Computed values

interstitial C solute at the asymmetric 52.2° Σ75 (3 4̄ 0)/(2 1̄1 10) boundary in fcc Rh, site ranked 45 of 141 from the most stable by a learned potential, 0.92 solute atoms per nm² by r²SCAN -> shortest C-Rh distance 1.97 Å, Bader charge of the C solute -0.58 e, Voronoi volume of the C solute 8.2 Å³